First-principles data

formula, system, method, remark, result
clean (0001) surface of ruthenium, "reaction Ta(NMe2)5 → Ta(NMe2)4* + NMe2* (Ta(NMe2)5 = pentakis(dimethylamido)tantalum) at a full inhibitor layer of bis(dimethylamino)dimethylsilane (bound by SiMe2(NMe2)2 → SiC6H17N2* + ½ H2; 1.9 per nm²), less one molecule per cell,, 1.57 nm² cell", r²SCAN+rVV10, "not checked against measurements; the inhibitors move aside, over an unknown barrier; the top may be a constrained point on the way into the layer", "transition-state energy relative to the separated reactants 0.28 eV; inhibitor-induced shift in transition-state energy (inhibited minus uninhibited surface, each at its best site) 2.60 eV"
"AlN(0001), with NH2 on three in four of the top Al atoms and NH3 on the rest, carrying the product of N-H* + MoO2Br2 → N-MoO2Br* + HBr", "reaction MoO2Br* + H2 → MoHO2* + HBr, 1.00 nm² cell", optB88-vdW//r²SCAN+rVV10, not checked against measurements; the adsorbed by-product has given its proton to another atom; the polar slab has an unscreened field; the precursor's own reaction is doubtful, "reaction energy with the products still adsorbed, referenced to the separated reactants 1.10 eV; product desorption energy 0.42 eV"
"W(110), with half a layer of O in threefold hollows (2×1)", "reaction Mo(CO)6 → Mo(CO)5* + CO*, 1.13 nm² cell", RPBE//r²SCAN+rVV10, r2SCAN+rVV10 missed its lab check on barriers; a bond of the adsorbed molecule is much longer than in the gas, Ea from the adsorbed state 0.35 eV
amorphous Si3N4 with 4.3×10¹⁴ cm⁻² NH2 and 4.3×10¹⁴ cm⁻² NH, "reaction N-H* + Mn(EtCp)2 → N-Mn(EtCp)* + EtCpH (Mn(EtCp)2 = bis(ethylcyclopentadienyl)manganese), 1.16 nm² cell, gas at 10 Pa", transition-state theory on ωB97M-V//r²SCAN+rVV10, "not checked against measurements; includes a change of spin, on which the methods differ by about 1 eV; its edge-sharing tetrahedra may be unusually reactive; one patch of a glass that a learned potential made; the slab has a lower form", Arrhenius activation energy for desorption of the gaseous product at 250 °C 0.77 eV
clean (100) surface of TiN, "reaction RuO4 → RuO3* + O* at a full inhibitor layer of 1-octanethiol (bound by OctSH → C8H17S* + ½ H2; 5.6 per nm²), less one molecule per cell,, 1.78 nm² cell", r²SCAN+rVV10, "not checked against measurements; from a constrained structure, not a true saddle; the reference layer relaxed to a lower form", "transition-state energy relative to the separated reactants -4.85 eV; Ea from the adsorbed state 0.96 eV; inhibitor-induced shift in transition-state energy (inhibited minus uninhibited surface, each at its best site) 2.14 eV"
clean (0001) surface of cobalt, "H2 adsorbed on a full inhibitor layer of acetic acid (bound by AcOH → C2H3O2* + ½ H2; 6.8 per nm²), 1.47 nm² cell", RPBE//r²SCAN+rVV10, r2SCAN+rVV10 missed its lab check on layers' densities and losses; includes a rearrangement of the surface, "molecular E_ads, negative for exothermic adsorption 0.55 eV"
clean (100) surface of TiC, "reaction Hf(NEtMe)4 → C12H31HfN4* + H* (by C-H scission; Hf(NEtMe)4 = tetrakis(ethylmethylamido)hafnium), 1.21 nm² cell, gas at 10 Pa", transition-state theory on r²SCAN+rVV10, this method missed its lab check on sticking probabilities; crowded by its periodic images, log10(ν / s⁻¹) of the reaction out of the adsorbed state at 250 °C 14.6; log10(k/s⁻¹) from the adsorbed state at 250 °C 4.6
clean (111) surface of copper, "reaction [C4H9S]* + SiH3(NSi2H6) → NSi2H6* + [C4H9S]SiH3 at a full inhibitor layer of butanethiol (bound by BuSH → C4H9S* + ½ H2; 6.1 per nm²), 1.48 nm² cell", optB88-vdW//r²SCAN+rVV10, "not checked against measurements; a surface atom is drawn up, over an unknown barrier; from a constrained structure, not a true saddle", transition-state energy relative to the separated reactants 4.77 eV; Ea from the adsorbed state 5.25 eV
amorphous HfO2 with 6.7 OH per nm², "HfCl4 adsorbed on a full inhibitor layer of butyl(dimethylamino)dimethylsilane (bound by SiMe2(nBu)(NMe2) + H* → SiC6H15* + C2H7N; 2.5 per nm²), less one molecule per cell,, 1.19 nm² cell", transition-state theory on HSE06-D3(BJ)//r²SCAN+rVV10, not checked against measurements; one patch of a glass that a learned potential made; with estimated vibrations, Arrhenius activation energy of molecular desorption at 250 °C 1.71 eV; decadic logarithm of the molecular desorption rate constant in s⁻¹ at 150 °C -2.9; decadic logarithm of the molecular desorption rate constant in s⁻¹ at 250 °C 1.1; decadic logarithm of the molecular desorption rate constant in s⁻¹ at 350 °C 3.7
OH-covered wurtzite CoO(0001) (5.7 bridging OH/nm²) as a model for the native oxide on Co, "reaction O-[C6H11]* + HfCl4 → O-HfCl3* + [C6H11]Cl* at a full inhibitor layer of 3-hexyne (bound by hexyne + H* → C6H11*; 2.8 per nm²), less one molecule per cell,, 1.40 nm² cell", optB88-vdW//r²SCAN+rVV10, not checked against measurements; an unconfirmed saddle; this method nearly closes the oxide's gap, transition-state energy relative to the separated reactants -0.12 eV; Ea from the adsorbed state 2.80 eV
clean (110) surface of molybdenum, "reaction Mo(CO)6 → Mo(CO)5* + CO* at a full inhibitor layer of pyridine (bound by pyridine → C5H4N* + ½ H2; 4.6 per nm²), less one molecule per cell,, 1.54 nm² cell, gas at 10 Pa", transition-state theory on r²SCAN+rVV10, "not checked against measurements; from a constrained structure, not a true saddle; the rate leaves out the wait in a deeper state, so may be far too fast; the top may be a constrained point on the way into the layer; with estimated vibrations", "log10 of the site-normalized net reaction rate in s⁻¹ at 250 °C, with competing channels neglected 2.9; log10 of the site-normalized net reaction rate in s⁻¹ at 350 °C, with competing channels neglected 1.9"
"amorphous MoO3 with 4.1 OH per nm² (a model of molybdenum's native oxide), carrying the product of O-H* + Ru(acac)3 → O-Ru(acac)2* + Hacac", "H2 adsorbed, 1.46 nm² cell", transition-state theory on r²SCAN+rVV10, not checked against measurements; one patch of a glass that a learned potential made; the precursor's own reaction is doubtful, log10(ν_des / s⁻¹) for desorption of the intact molecule at 250 °C 12.4; decadic logarithm of the molecular desorption rate constant in s⁻¹ at 150 °C 12.6; decadic logarithm of the molecular desorption rate constant in s⁻¹ at 250 °C 12.6; decadic logarithm of the molecular desorption rate constant in s⁻¹ at 350 °C 12.5; decadic logarithm of the molecular desorption rate constant in s⁻¹ at 450 °C 12.5